When W diffusing interstitially in orthorhombic molybdenum hemicarbide (space group No. 60) (b > c > a) is calculated with DFT-r2SCAN (remark: not checked against measurements), the relative energy of the true interstitial configuration, referenced to the most stable configuration with the atom on a host site is 0.30 eV.